Simulation summary

* Br2Cl4Rb2Sn (I4/mmm): HSE06 atomic volume 32 Å³/atom
* FeIrTa3V3 (R3): PBEsol atomic volume 15 Å³/atom